compound	space group	theory	enthalpy of formation [eV per atom]
Cr8Fe3S16	C2/m	DFT (r2SCAN)	-0.90